Calculated properties

Fe2GeO5 (010) surface in Cmcm, film thickness 9.8 Å by HSE (remark: doubtful) -> theoretical band gap 1.70 eV
AuSnSr in P-6m2 by HSEsol+SOC -> theoretical band gap 0.00 eV
Bi3S18SbSi6 in P3 by HSE -> theoretical band gap 2.87 eV
RuIr2Cu2Al4 in I-4m2, (100) surface, 6.1 Å film by HSE -> theoretical band gap 0.00 eV
GaIn2Sr4 (10-11) surface in R-3m, film thickness 14.3 Å by r²SCAN -> theoretical band gap 0.00 eV
MnNi2S6 in C2/m by MS1 -> theoretical band gap 0.15 eV
CoNi2RhRu2 in Cm by HSEsol -> theoretical band gap 0.00 eV
AuNi in P4/nmm by DFT-LDA -> theoretical band gap 0.00 eV
As2Au5Sn in Immm by GGA-PBEsol -> theoretical band gap 0.00 eV
ordered In0.75Ga0.25Te0.75Se0.25 in Pm by HSE06+D3 -> theoretical band gap 0.78 eV
Ga10La2Ni (101) surface in I4/mmm, film thickness 4.2 Å by GGA-PBEsol -> theoretical band gap 0.00 eV
Cd3ZnS3Te in Cm, (010) surface, 4.1 Å film by HSE -> theoretical band gap 3.35 eV
AlCu3Ni4 (100) surface in I4/mmm, film thickness 9.0 Å by HSE -> theoretical band gap 0.00 eV
CaGaGePd2 (100) surface in P4/nmm, film thickness 8.3 Å by r²SCAN -> theoretical band gap 0.00 eV
AlGa2Ru3 (010) surface in Cmmm, film thickness 6.3 Å by r2SCAN+SOC -> theoretical band gap 0.00 eV
CrF6Na (001) surface in Fm-3m, film thickness 12.2 Å by HSE (remark: doubtful) -> theoretical band gap 2.35 eV
FeGe2In3Sc3 (10-10) surface in P-62m, film thickness 12.2 Å by HSE -> theoretical band gap 0.00 eV
Co2SnZr2 (101) surface in P4/mbm, film thickness 11.9 Å by HSEsol -> theoretical band gap 0.00 eV
CrTa2 (001) surface in I4/mmm, film thickness 14.5 Å by HISS -> theoretical band gap 0.00 eV
Ba3N2OZn in P4/mmm by HISS -> theoretical band gap 1.62 eV
Ti4CN2 in P1 by GGA-PBEsol -> theoretical band gap 0.00 eV
Rh2SrZn, film with its surfaces parallel to the (11-20) planes, ~11 Å thick, indexed on the ordered crystal's axes, outermost Rh replaced by Ru by HISS -> theoretical band gap 0.00 eV
Al8In (001) surface in I4/mmm, film thickness 8.0 Å by DFT-LDA -> theoretical band gap 0.00 eV
BaZn2InSn in P4/nmm, (100) surface, 9.3 Å film by HISS -> theoretical band gap 0.00 eV
TaPd in P4/mmm, (110) surface, 3.9 Å film by AM05 -> theoretical band gap 0.00 eV
NiCuIn4, (101) film, about 7 Å thick ({111} on the underlying cubic axes) by HSE -> theoretical band gap 0.00 eV
Pt2S3Se3Ta in Cm, atomically thin sheet, layer count 1 by HISS -> theoretical band gap 0.00 eV
C14 Laves phase LuRe2 (10-10) surface, film thickness 4.6 Å by HSE -> theoretical band gap 0.00 eV
Al2MoW4 in R-3m by HSE -> theoretical band gap 0.00 eV
ordered Sc0.2In0.8N (010) surface in Cm, film thickness 3.5 Å by optB88-vdW -> theoretical band gap 1.20 eV
Br2Cl4PdTl2 (100) surface in I4/mmm, film thickness 10.4 Å by HSE -> theoretical band gap 1.91 eV
MgSrZn, film with its surfaces parallel to the (001) planes, ~8 Å thick, indexed on the ordered crystal's axes, outermost Sr replaced by Eu by LDA+U -> theoretical band gap 0.00 eV